Calculated properties

* Mn₇PtN₂ (space group P4/mmm, No. 123): DFT-r2SCAN G 87 GPa, elastic modulus (E) 212 GPa
* CuPdS₂ (space group Pmna, No. 53): DFT-r2SCAN G 15 GPa, elastic modulus (E) 43 GPa
* CaV3O8 (space group P21/m): r2SCAN+U G 48 GPa, elastic modulus (E) 120 GPa
* ZrAl4C4 (space group P-3m1): DFT-r2SCAN G 130.4 GPa, elastic modulus (E) 317 GPa
* Li₂PdGa (space group F4̄3m, No. 216): DFT-r2SCAN G 31 GPa, elastic modulus (E) 82 GPa
* AcHf2N3 (space group Immm): DFT-r2SCAN G 108 GPa, elastic modulus (E) 273 GPa
* Au₃Cd₅ (space group I4/mcm, No. 140): DFT-r2SCAN G 26 GPa, elastic modulus (E) 70 GPa
* NiV₁₁O₁₈ (space group P1, No. 1): DFT-r2SCAN G 74 GPa, elastic modulus (E) 199 GPa
* TiNb₅ (space group Cmmm, No. 65): DFT-r2SCAN G 32 GPa, elastic modulus (E) 90 GPa
* Ag5Al2 (space group C2/c): DFT-r2SCAN G 32 GPa, elastic modulus (E) 88 GPa
* Ge₃SiO₈ (space group P3₂21, No. 154): DFT-r2SCAN G 31 GPa, elastic modulus (E) 75 GPa
* Sb₂O(SO₄)₂ (space group P4₁2₁2, No. 92): DFT-r2SCAN G 17 GPa, elastic modulus (E) 39 GPa
* MgCu2-type TbAl₂: DFT-r2SCAN G 65 GPa, elastic modulus (E) 157 GPa
* GaSiO3 (space group C2/c): r2SCAN+rVV10 G 65 GPa, elastic modulus (E) 168 GPa
* Sr₃CaPd (space group Cm, No. 8): DFT-r2SCAN G 9 GPa, elastic modulus (E) 23 GPa
* Hg₂Zn₂Te₃Se (space group C2, No. 5): r2SCAN+rVV10 G 19 GPa, elastic modulus (E) 50 GPa
* orthorhombic PdGe: r2SCAN+rVV10 G 55 GPa, elastic modulus (E) 146 GPa
* MgSn₂Bi₂ (space group Cmc2₁, No. 36): DFT-r2SCAN G 11 GPa, elastic modulus (E) 29 GPa
* Ba7Cu5 (space group C2/m): DFT-r2SCAN G 8 GPa, elastic modulus (E) 20 GPa
* AlSiTe₃ (space group P3̄1m, No. 162): r2SCAN+rVV10 G 18 GPa, elastic modulus (E) 45 GPa
* ScVCl₆ (space group P3̄1c, No. 163): DFT-r2SCAN G 6 GPa, elastic modulus (E) 16 GPa
* ZnMnSn₂O₆ (space group R3, No. 146): r2SCAN+U G 53 GPa, elastic modulus (E) 144 GPa
* ScMg₂Ni (space group Cmcm, No. 63): DFT-r2SCAN G 24 GPa, elastic modulus (E) 63 GPa
* Li₃YIn₄ (space group R3̄m, No. 166): r2SCAN+rVV10 G 13 GPa, elastic modulus (E) 36 GPa
* Y₅CuTe₄ (space group C2/m, No. 12): r2SCAN+rVV10 G 35 GPa, elastic modulus (E) 89 GPa
* Ti₂NbBi (space group P4/mmm, No. 123): DFT-r2SCAN G 62 GPa, elastic modulus (E) 161 GPa
* SnP₃ (space group R3̄m, No. 166): r2SCAN+rVV10 G 31 GPa, elastic modulus (E) 77 GPa
* In4SnSe8 (space group P-4): r2SCAN+rVV10 G 15 GPa, elastic modulus (E) 38 GPa
* MgPdF₆ (space group Fm3̄m, No. 225): DFT-r2SCAN G 37 GPa, elastic modulus (E) 97 GPa
* K₃Mn₂O₈ (space group R3̄m, No. 166): r2SCAN+U G 16 GPa, elastic modulus (E) 42 GPa
* La₂CuO₄ (space group Cmce, No. 64): r2SCAN+U G 65 GPa, elastic modulus (E) 169 GPa; vs lab value: shear modulus = 62.92 GPa (ceramic, corrected to zero porosity), Young's modulus = 152 GPa (ceramic, corrected to zero porosity)
* GdInSe₂ (space group R3̄m, No. 166): DFT-r2SCAN G 23 GPa, elastic modulus (E) 57 GPa